First-principles data

Calculations on Zn-site Cd (Cd_Zn) in monoclinic Sr2ZnO2I2 in C2/m (1 out of 6) with DD-r²SCANH yield a calculated widest gap near the Fermi level of 5.349 eV and a calculated gap between filled and empty levels of 5.349 eV.

With DSH, we obtain for Cs-site Rb (Rb_Cs) in orthorhombic CsNa2P in Pmmn (1 out of 8) a calculated widest gap near the Fermi level of 1.294 eV and a calculated gap between filled and empty levels of 1.294 eV.

With DD-RSH-CAM, we obtain for monoclinic SrCuTaS4 in P2_1/m a calculated widest gap near the Fermi level of 4.011 eV and a calculated gap between filled and empty levels of 4.011 eV.

Calculations on O-site F (F_O) in monoclinic Rb2BaO2 in C2/m (1 out of 14) with hybrid DFT (HSE06) yield a calculated widest gap near the Fermi level of 0.434 eV.

Calculations on a neutral Sn-site vacancy (V_Sn) in rhombohedral SnGe3Si2N8 in R-3m (56 atoms per supercell) with DFT (r2SCAN) yield a calculated widest gap near the Fermi level of 0.780 eV and a calculated gap between filled and empty levels of 0.000 eV.

In experiments on MoTe2 (P63/mmc), the band gap is 1.0 eV (2H). With HISS, we obtain for α-MoTe2 a calculated widest gap near the Fermi level of 1.223 eV and a calculated gap between filled and empty levels of 1.223 eV.

Calculations on Ca-site Sb (Sb_Ca) in K2NiF4-type Ca2SiO4 (1 out of 10) with hybrid DFT (HSE06) (remark: doubtful: the run may have ended in a false, metastable or unconverged electronic or spin state) yield a calculated widest gap near the Fermi level of 3.686 eV and a calculated gap between filled and empty levels of 0.000 eV.

With WC, we obtain for hexagonal YGaO3 in P63cm a calculated widest gap near the Fermi level of 3.013 eV and a calculated gap between filled and empty levels of 3.013 eV.

Experiment gives undoped As2Se3 (amorphous) an optical gap of 1.76 eV (298 K, Tauc gap). With PBE0@PBE, we obtain for a neutral Se-site vacancy (V_Se) (site 2 of 3) in monoclinic As2Se3 in C2/m (30 atoms per supercell) (remark: doubtful: the cell's symmetry or starting geometry may have kept it from a lower structure) a calculated widest gap near the Fermi level of 1.613 eV and a calculated gap between filled and empty levels of 1.613 eV.

With DFT (LDA), we obtain for Hg substituting for Al (site 1 of 2) in GaAl3P4 in Pmm2 (1 in 12) a calculated widest gap near the Fermi level of 1.387 eV and a calculated gap between filled and empty levels of 0.000 eV.

Experiment gives undoped ZnSnO3 (R3c) a band gap of 3.4 eV. With DFT (PBEsol), we obtain for Zn-site Be (Be_Zn) in LN-type ZnSnO3 (1 out of 8) a calculated widest gap near the Fermi level of 1.338 eV and a calculated gap between filled and empty levels of 1.338 eV.

With DFT (PBEsol), we obtain for Ir-site Pt (Pt_Ir) in cubic K2NaIrH6 in Fm-3m (1 out of 4) a calculated widest gap near the Fermi level of 1.948 eV and a calculated gap between filled and empty levels of 0.000 eV.